Computed values

* Mg2GeSiN4 [Pmn21], interstitial Al: a hydrogen-like model (on r²SCAN's band mass) (remark: a hydrogen-like estimate) defect's donor level, below the conduction-band bottom 0.06 eV